Calculated properties

According to rev-vdW-DF2, subsurface H interstitial in Mo(110) (hydrogen overlayer of 14.3 atoms/nm² (8 per cell), most loosely bound atom at its most stable interstitial site within a depth of 2.15 Å, others left adsorbed) has a height of H above the clean surface's top atoms of -0.42 Å, a distance from H to the nearest Mo of 1.84 Å, a distance from H to the nearest H of 2.07 Å, a distance from H to the nearest other H of the layer of 2.07 Å and a Bader charge of H of -0.47 e. At the rev-vdW-DF2 level, the saddle point for H migration into the Al-terminated (110) surface of Al₃Ta (7 H adatoms per cell (10.0 per nm²), the least tightly bound one between its lowest-energy adsorbed and absorbed (up to 2.15 Å deep) states, the rest staying on the surface) shows a height of H above the clean surface's top atoms of -0.88 Å, a distance from H to the nearest Al of 1.80 Å, a distance from H to the nearest Ta of 1.80 Å, a distance from H to the nearest H of 2.13 Å, a distance from H to the nearest other H of the layer of 2.13 Å and a Bader charge of H of -0.82 e. According to rev-vdW-DF2, atomic H on the Ni/Si-terminated NiSi(111) surface (axes b < a < c, the most weakly bound atom of an adsorbed layer of 10.4 H atoms/nm² (8 per cell), with the others left on the surface, most stable site) (remark: metastable, as a structure with two adatoms bonded lies lower) has a height of H above the clean surface's top atoms of 1.30 Å, a distance from H to the nearest Si of 1.51 Å, a distance from H to the nearest other H of the layer of 2.36 Å and a Bader charge of H of -0.56 e. According to rev-vdW-DF2, the transition state for diffusion of H into the Si-terminated tetragonal MoSi2(112) surface (H areal density 1.2 nm⁻², path endpoints: lowest-energy sites on the surface and up to 2.15 Å below it) has a height of H above the clean surface's top atoms of -1.78 Å, a distance from H to the nearest Si of 1.64 Å, a distance from H to the nearest Mo of 1.73 Å and a Bader charge of H of -0.64 e. At the rev-vdW-DF2 level, the transition state for H diffusion into Al/Rh-terminated RhAl(110) (H areal density 1.3 nm⁻², path endpoints: lowest-energy sites on the surface and up to 2.15 Å below it) shows a height of H above the clean surface's top atoms of -0.24 Å, a distance from H to the nearest Rh of 1.68 Å, a distance from H to the nearest Al of 1.82 Å and a Bader charge of H of -0.56 e. According to rev-vdW-DF2, the transition-state structure for H diffusing into the Rh(111) slab (H areal density 1.8 nm⁻², path endpoints: lowest-energy sites on the surface and up to 2.15 Å below it) has a height of H above the clean surface's top atoms of -0.30 Å, a distance from H to the nearest Rh of 1.72 Å and a Bader charge of H of -0.11 e. According to rev-vdW-DF2, the transition state for diffusion of H into the Ni-terminated δ-Ni2Si(100) surface (axes b < a < c, 1.9 H atoms/nm², between its most stable site up to 2.15 Å deep and that 2.15 to 4.3 Å deep) has a height of H above the clean surface's top atoms of -3.08 Å, a distance from H to the nearest Ni of 1.54 Å, a distance from H to the nearest Si of 1.82 Å and a Bader charge of H of -0.27 e. According to rev-vdW-DF2, the transition state for diffusion of H into the Ir(111) surface (1.7 H atoms/nm², between its most stable site up to 2.15 Å deep and that 2.15 to 4.3 Å deep) has a height of H above the clean surface's top atoms of -2.09 Å, a distance from H to the nearest Ir of 1.70 Å and a Bader charge of H of -0.10 e. At the rev-vdW-DF2 level, H in place of one Ti atom 1.8 Å below the Si-terminated C54-TiSi2(111) surface (axes a < b < c, H sits at the side of the vacancy, whose formation is included) (remark: the clean surface is partly reconstructed; metastable, as the impurity lies lower away from the site) shows a height of H above the clean surface's top atoms of -0.35 Å, a displacement of H from the lattice site of 1.93 Å, a distance from H to the nearest Si of 1.64 Å, a distance from H to the nearest Ti of 1.85 Å, a Bader charge of H of -0.56 e and a largest displacement of a host atom of 0.15 Å. According to rev-vdW-DF2, H* on Si-terminated Mo₃Si(110) (1.5 × 10¹⁴ H atoms/cm², lowest-energy position) has a height of H above the clean surface's top atoms of 1.27 Å, a distance from H to the nearest Mo of 1.73 Å and a Bader charge of H of -0.29 e. According to rev-vdW-DF2, Al/Sc-terminated Al₃Sc(111) with one outermost Al atom replaced by H (H sits at the side of the vacancy, whose formation is included) (remark: metastable, as the impurity lies lower away from the site) has a height of H above the clean surface's top atoms of 0.96 Å, a displacement of H from the lattice site of 2.37 Å, a distance from H to the nearest Al of 1.70 Å, a distance from H to the nearest Sc of 2.03 Å, a Bader charge of H of -0.75 e and a largest displacement of a host atom of 0.19 Å. At the rev-vdW-DF2 level, subsurface H interstitial in Cu(100) (most stable subsurface site at depths of 2.15 to 4.3 Å, 1.7 H per nm²) shows a height of H above the clean surface's top atoms of -3.52 Å, a distance from H to the nearest Cu of 1.84 Å and a Bader charge of H of -0.22 e. At the rev-vdW-DF2 level, the transition state for H diffusion into Al/Ni-terminated NiAl(110) (1.4 H atoms per nm², between the lowest-energy site up to 2.15 Å below the surface and the lowest-energy site 2.15–4.3 Å below it) shows a height of H above the clean surface's top atoms of -2.20 Å, a distance from H to the nearest Ni of 1.55 Å, a distance from H to the nearest Al of 1.75 Å and a Bader charge of H of -0.62 e. According to rev-vdW-DF2, atomic H on the ferromagnetic Ni(111) surface (2.1 × 10¹⁴ H atoms/cm², lowest-energy position) has a height of H above the clean surface's top atoms of 0.95 Å, a distance from H to the nearest Ni of 1.70 Å, a Bader charge of H of -0.22 e and a change in the slab's magnetic moment of -0.4 μB.